Computed values

rev-vdW-DF2//r2SCAN+rVV10 gives a neutral Si atom on Ga's site in H-covered GaN(0001)-2×2 with N adatoms (1.05 nm² cell) (remark: r2SCAN+rVV10 missed its lab check; the polar slab has an unscreened field) a segregation energy from the fifth atomic layer to the top atomic layer (a covered site) (negative if favourable) of -0.29 eV, a segregation energy from the fifth atomic layer to the top atomic layer (a site that bears an adatom) (negative if favourable) of 0.38 eV and a seg. energy (5th → 3rd atomic plane, negative if the 3rd is preferred) of -0.31 eV. r2SCAN+rVV10 predicts that a neutral Be atom on Ga's site in H-covered GaN(0001)-2×2 with N adatoms (1.05 nm² cell) (remark: this method missed its lab check; may include the trapping of the dopant's carrier; the polar slab has an unscreened field) has a segregation energy from the fifth atomic layer to the top atomic layer (a covered site) (negative if favourable) of -0.06 eV.